Crystal	System	Functional	Remark	Overall reaction energy per removed atom [eV]
CoCl₂(10-14) + 1 CoCl₂ unit	reaction Co* + 2 Cl* + 2 Hacac(g) → Co(acac)2(g) + 2 HCl(g) at the added Co atom (originally bonded to 4 Cl), 1.49 nm² slab cell	RPBE//r2SCAN+rVV10	r2SCAN+rVV10 missed its lab check on which materials etch; another spin state is close in energy; its electronic state is in doubt	0.27